{"compound": "Sc3AsS2", "space_group": "P-3m1", "system": "P substituting for As, 1 in 4", "method": "DFT-PBEsol", "substitution energy [eV]": -0.40}
{"compound": "cubic Ca₆TiO₈", "space_group": "Fm3̄m", "system": "neutral O self-interstitial, 30-atom cell", "method": "DFT-HSE06", "computed width of the largest electronic gap close to E_F [eV]": 4.859, "computed highest occupied to lowest unoccupied eigenvalue gap [eV]": 4.859}
{"compound": "trigonal La₃ZnIn₂", "space_group": "P3̄m1", "system": "(101̄0) surface plane, 9.4 Å film", "method": "DFT-r2SCAN", "mean NN distance [Å]": 3.222, "vertical distance between the film's topmost and bottommost nuclei [Å]": 7.554, "separation of the closest pair of atoms [Å]": 3.162}
{"compound": "monoclinic Li₃AlGa₂O₆", "space_group": "Cm", "system": "neutral vacancy on the O sublattice (site 3 of 4), 36-atom cell, from the pure elements", "method": "DFT-r2SCAN", "defect formation energy [eV]": 5.47}
{"compound": "rhombohedral LaCuO₃", "space_group": "R3̄c", "method": "DFT-HSE06", "computed E_g [eV]": 0.00}
{"compound": "hexagonal YNi₄Ga₆", "space_group": "P6̄m2", "system": "neutral Ni-on-Ga antisite (12-fold site), 33-atom cell, from the pure elements", "method": "DFT-HSE06", "remark": "doubtful: it includes the strain energy of another functional's geometry", "defect formation energy [eV]": 0.75}
{"compound": "tetragonal LaY₂Pd₉", "space_group": "P4/mmm", "system": "Lu dopant on an Y site, 1 in 4", "method": "DFT-r2SCAN", "substitution energy [eV]": -0.13}
{"compound": "monoclinic La₂Ir₂Ni", "space_group": "C2/m", "method": "HISS", "D(E) averaged from about 0.4 eV below to about 0.4 eV above E_F [states/eV per atom]": 0.388}